Formula, Space group, Case, Theory, Result, measured
InO (indium monoxide), I4/mmm, -, HSE06 hybrid DFT, lattice constant a 3.913 Å; lattice constant c 9.488 Å; density 5.981 g/cm³; mean distance to the nearest neighbour 2.190 Å; mean distance from In to its 4 nearest neighbours 2.190 Å, -
OsYGe3, I4mm, -, r2SCAN meta-GGA, lattice constant a 4.361 Å; lattice constant c 10.08 Å; density 8.608 g/cm³; mean distance to the nearest neighbour 2.536 Å, -
Ag4S3O3, P1, -1% equibiaxial strain in (100), r2SCAN meta-GGA, lattice constant a 4.278 Å; lattice constant b 5.880 Å; lattice constant c 7.250 Å; density 5.704 g/cm³; mean distance to the nearest neighbour 2.113 Å; shortest distance from Ag to its first shell of neighbours 1.989 Å, -
cuprite cuprous oxide, -, at 4 GPa, r2SCAN meta-GGA, lattice constant a 4.205 Å; density 6.393 g/cm³; mean distance to the nearest neighbour 1.821 Å; shortest distance from Cu to its first shell of neighbours 1.821 Å; longest distance from Cu to its first shell of neighbours 1.821 Å; change in volume -2.894 %, "Cu2O (Pn-3m) at ambient pressure: density 6 g/cm³ (293 to 298 K); Cu2O (cubic, Pn-3m) at ambient pressure: a = 4.26 Å"